Simulation summary

DFT-r2SCAN predicts that a fluorine interstitial (Fᵢ) in tantalum disilicide (space group P6₂22) (other low-energy F position, 2 Si + 1 Ta coordination, distance to nearest ideal Si site 1.16 Å) has a d_min(F-Si) of 1.80 Å and a d_min(F-Ta) of 2.12 Å. ωB97X-D3(BJ) gives the TS of the protolysis TaI₅(g) + HCl(g) → TaClI₄(g) + HI(g) (singlet pathway) an absolute value of the imaginary frequency of 644 1/cm and a Hirshfeld charge of the first reactant fragment of 0.03 e. DFT-r2SCAN gives an O atom (bonded to 4 In; 2.64 Å from the defect) at interstitial H (charge -1; as H on metal; nearest metals In at 1.8 Å, Ga at 2.1 Å, Ga at 2.6 Å, Ga at 2.8 Å and Ga at 2.8 Å) in amorphous InGaZnO4 (cooled at 3 K/ps) (remark: such values missed their lab check; a learned potential made the glass; usually not the lowest form at this charge; includes a lasting rearrangement of the glass) a ¹⁷O QCC (C_Q) of 3.30 MHz and a η (EFG) of 0.39. r2SCAN + Boltzmann transport with a constant relaxation time gives La₂Ni₅B₄ (space group C2/m) (r2SCAN-optimized geometry with lattice parameters b < c < a) (remark: this method missed its lab check on Hall coefficients for a constant mean free path; so anisotropic that a polycrystal's value can lie far from the mean) a low-field ordinary Hall constant at 295 K, averaged over field directions (positive if hole-like) of -1.07 ×10⁻¹⁰ m³/C. r2SCAN on r2SCAN+rVV10 geometries predicts that intact adsorbed SiH2I2 on O-covered Ir(111) (0.25 ML, fcc sites, 2×2) (coverage = 0.98/nm2) (remark: at best metastable, as a reacted form is lower) has an electron work function (EWF) with adsorbate of 6.08 eV. DFT-r2SCAN predicts that MoSi2 (space group I4/mmm) (C11b structure, in shear on (110) along [1-11], other stresses relaxed) (remark: this method missed its lab check) has a theoretical shear strength at the first true-stress peak of 31.3 GPa and a ratio of ideal shear strength to shear modulus of 0.160. RPBE-D3//r2SCAN+rVV10 predicts that (allyl)(cyclopentadienyl)palladium adsorbed on hydroxylated α-Al2O3(0001), with 15.3 bridging OH per nm² (undissociated, 0.73 molecules/nm²) (remark: not checked against measurements) has an E_ads (negative for stable adsorption) of -0.93 eV. rev-vdW-DF2 gives CH₃CCH₂(ads) on Mo(110) (remark: some starts fell apart, so it may be short-lived) a net Bader charge of the adsorbate of -0.98 e, a Δφ on adsorption at 1.12 nm² per adsorbate of -0.48 eV and a highest unscaled harmonic adsorbate frequency ω_max of 2976 1/cm. PBE0-D3(BJ)//ωB97X-D3(BJ) gives gaseous Mo(EtCp)⁻ (septet, anion of: (ethylcyclopentadienyl)molybdenum) (remark: the quintet is spin-contaminated, so the true gap may differ much) a spin-state electronic energy gap (quintet minus septet) of 0.62 eV. HSE06 on r2SCAN geometries predicts that an O atom (neighbours Ga at 1.94 Å (which has 5 O), Ga at 2.10 Å (6 O), In at 2.25 Å (5 O), In at 2.28 Å (3 O); 2.38 Å from the defect) at an O vacancy holding one H (charge 0; as H on metal; the missing O was bonded to 2 In and 1 Ga; nearest metals Ga at 1.8 Å, In at 2.2 Å, In at 2.3 Å, Ga at 3.0 Å and Ga at 3.4 Å) in indium gallium oxide (amorphous, 1 In per 2 Ga) (remark: not checked against measurements; a learned potential made the glass; this form is never the stable one in HSE06) has an oxygen-17 isotropic hyperfine coupling (HFC) of -26.0 MHz, an oxygen-17 principal hyperfine parameter A of smallest magnitude of -17.2 MHz, an oxygen-17 principal hyperfine parameter A of intermediate magnitude of -17.6 MHz and a ¹⁷O hyperfine principal value (largest in magnitude) of -43.3 MHz. r2SCAN+rVV10 gives benzaldehyde adsorbed on Ru(0001), with a quarter layer of O in hcp hollows (2×2) (undissociated, 0.99 molecules/nm²) (remark: a bond of the surface opens) a shortest C_ads–Ru_surf bond distance of 2.14 Å, a shortest O_ads–Ru_surf bond distance of 2.03 Å, a shortest C_ads–O_surf bond distance of 1.45 Å, a largest change in C-C bond length on adsorption of 0.123 Å, a largest C-O bond length change, adsorbed minus free molecule of 0.108 Å and a largest C-H bond length change, adsorbed minus free molecule of -0.019 Å. DD-r2SCAN gives a vacancy of F in CaF2 (space group Fm-3m) (in its lowest form at each charge) (remark: the supercell may bias an open shell's anisotropy; not checked against measurements) a slope of the defect formation energy versus biaxial strain in the (001) plane (tensile positive) for charge state 0 of -11 meV/% and a strain derivative of the defect formation energy under uniaxial tension along [110], charge state 0 of -3 meV/%. RPBE + Boltzmann transport predicts that Ni₃Sn (space group P6₃/mmc) (remark: the same calculation in r2SCAN missed its lab check) has an electrical resistivity due to phonon scattering at 295 K, current along a of 19.6 micro-ohm cm, a c-axis phonon-limited resistivity at 295 K of 7.58 micro-ohm cm and an orientationally averaged phonon-limited resistivity at 295 K of 12.8 micro-ohm cm. DFT-r2SCAN predicts that sodium substituting for zinc next to magnesium substituting for zinc (Na_{Zn}–Mg_{Zn}) in zinc oxide (charge -1, atom: Mg with 4 O at 1.91 to 1.97 Å, part of the defect) has a QTAIM atomic charge of Mg in the ground state of 1.66 e. DFT-r2SCAN predicts that a Zn atom (neighbours O at 1.94, 1.95 and 1.95 Å; nearest metal Zn at 2.81 Å; 2.3 Å from the defect) at an O vacancy (charge +1; the missing O was bonded to 4 Zn; nearest metals Zn at 1.8 Å, Zn at 2.1 Å, Zn at 2.3 Å, Zn at 2.6 Å and Zn at 3.6 Å) in indium zinc oxide (amorphous, 1 In per 5 Zn) (remark: not checked against measurements; a learned potential made the glass; it may ionize in a larger cell; the isotropic part lacks core polarization; this form is never the stable one in HSE06) has a ⁶⁷Zn Fermi contact coupling constant of 128 MHz, a ⁶⁷Zn hyperfine principal value (smallest in magnitude) of 121 MHz, a ⁶⁷Zn HFC tensor principal value of intermediate magnitude of 123 MHz and a principal ⁶⁷Zn HFCC (largest in magnitude) of 141 MHz. r2SCAN+rVV10 on rev-vdW-DF2 geometries gives an ordered monolayer of the thiol C8H18S (R-SH → RS* + ½ H2, R = octyl) on bare TiN(100) (remark: not checked against measurements; a small difference, which magnifies errors) a reaction energy ΔEr per molecule inserted into the monolayer (from 3.20 to 3.74 molecules/nm², negative if downhill) of -2.1 eV and a reaction energy ΔEr per molecule inserted into the monolayer (from 3.74 to 4.48 molecules/nm², negative if downhill) of -2.1 eV.